First-principles data

According to HSE06 hybrid DFT, a Se dopant on an O site (Se_O) in ZnGaInO4 (P2/m) (with its cations ordered, on the O site with 1 Ga + 3 In neighbours at a mean 2.15 Å, net spin 1 μB at charge +3 and 0 μB at charge +2, in a metastable form at charge +2) (remark: it has rearranged away from the named sites; one charge is never the lowest (negative U); an unsure charge correction; such energies were too low in their lab check) has a vertical emission energy if radiative (electron capture at charge +3) of 0.67 eV and a vertical photoionization energy (hole release from charge +3) of 2.35 eV. At the transition-state theory on optB88-vdW//r²SCAN+rVV10 level, the reaction [C2H2N3]* + Ru(EtCp)2 → EtCp* + [C2H2N3]Ru(EtCp) (Ru(EtCp)2 = bis(ethylcyclopentadienyl)ruthenium) at a full inhibitor layer of 1,2,4-triazole (bound by triazole + OH* → C2H2N3* + H2O; 3.4 per nm²) on amorphous SiO2 surface with an OH density of 4.1 nm⁻² (1.45 nm² cell, gas at 10 Pa) (remark: not checked against measurements; a higher saddle may lie on the way; from a constrained structure, not a true saddle; one patch of a glass that a learned potential made; the by-product is still bonded; the slab has a lower form; with estimated vibrations) shows a log10 of the net rate per site in s⁻¹, ignoring competing reactions (150 °C) of -28.7, a log10 of the net rate per site in s⁻¹, ignoring competing reactions (250 °C) of -23.9 and a log10 of the net rate per site in s⁻¹, ignoring competing reactions (350 °C) of -20.5.